Computed values

| crystal | symmetry | system | method | theoretical E<sub>g</sub> [eV] | measured |
|---|---|---|---|---|---|
| monoclinic As2 Be1 | #15 | - | revPBE0 | 1.79 | - |
| monoclinic Ru1 Ta2 | #12 | under uniaxial strain of -1.2% in the [100] direction | HSE06 | 0.00 | - |
| monoclinic Ag1 Cu1 Hg1 Se4 Sn1 | #5 | - | HSEsol | 0.17 | - |
| tetragonal Ge2 Mo1 V2 | #127 | - | HSEsol | 0.00 | - |
| orthorhombic Cd2 S1 Se2 Zn1 | #36 | - | r2SCANh | 2.04 | - |
| Ru2Ni | Cmcm | - | HSE06 | 0.00 | - |
| rhombohedral CH<sub>6</sub>F<sub>6</sub>N<sub>3</sub>As | #166 | at a pressure of 4.5 GPa | LDA | 2.63 | - |
| Rb2MnBr4 | Fmmm | +2% uniaxial strain along [001] | HSE06 | 4.50 | - |
| triclinic La1 O12 Sc2 Y5 | #1 | - | HSE06 | 5.99 | - |
| orthorhombic Mo14 Nb1 Ti1 | #65 | - | SG4 | 0.00 | - |
| FeCoRuGe | R3m | - | PBEsol | 0.00 | - |
| orthorhombic Ca2 Cd1 Se4 Zn1 | #38 | - | r2SCAN50 | 4.91 | - |
| tetragonal Bi2 Ca1 S4 | #97 | - | r2SCAN | 0.67 | - |
| monoclinic S5 Sn6 | #12 | - | HSE06 | 0.00 | - |
| LaF3 | P63/mmc | - | SCAN | 6.96 | LaF3 (P-3c1): band gap = 9.7 eV |
| monoclinic Co1 Ni6 Pd2 | #12 | - | r2SCAN | 0.00 | - |
| TaW2S4Se2 | P3m1 | +0.75% biaxial strain in the (0001) plane | r2SCAN | 0.00 | - |
| cubic Cr4 S8 Sn1 | #216 | parallel spin configuration | PBEsol+SOC | 0.00 | - |
| orthorhombic Nb1 Sb1 V2 | #40 | - | MS1 | 0.00 | - |
| Cr3W6Ta2 | C2/m | - | HSE06 | 0.00 | - |
| hexagonal Ni1 Y1 | #194 | - | r2SCAN | 0.00 | - |
| WNi4Al3 | I4/mmm | +2% uniaxial strain along [001], other dimensions held | HSE06 | 0.00 | - |
| tetragonal As2 Ni1 Sr1 W1 | #119 | - | PBEsol+DMFT | 0.00 | - |
| GdYP2 | R-3m | +2.4% biaxial strain in the (0001) plane | PBEsol | 0.00 | - |
| C3H9In | P42/n | - | DD-r2SCANH+SOC | 6.23 | - |
| Pt2AgAuGa4 | Pm | +2% biaxial strain in the (010) plane, other dimensions held | HSE06 | 0.00 | - |
| Na2CaHfTe4 | P2/m | -1% biaxial strain in the (010) plane | DD-PBE0 | 1.00 | - |
| orthorhombic S<sub>8</sub>O (cyclooctasulfur monoxide) | #29 | at a pressure of 6 GPa | GW (G₀W₀@r2SCAN) | 3.05 | - |
| Ti5VAlC3 | R3m | +1% uniaxial strain along [0001] | BEEF-vdW | 0.00 | - |
| orthorhombic Ni1 Re1 S4 | #65 | - | PBEsol | 0.00 | - |
| Cd6BeS3Te4 | R3m | at 8 GPa | TASK | 1.37 | - |
| monoclinic P5 Sb1 | #8 | biaxial ε<sub>∥</sub> = -3%, (001) plane | HSE06+D3(BJ) | 0.00 | - |